First-principles data

formula; space group; case; theory; remark; substitutional energy [eV]
Sn3Ge8Si; Cm; carbon substitutional on germanium (site 8 of 8), substituted fraction x = 1/24; DFT-PBEsol; doubtful; 2.8
Ba6Ag5Ga intermetallic; C2/m; zinc substitutional on silver (site 3 of 3), substituted fraction x = 1/10; PET-OMAD-S (machine-learned potential); -; 0.1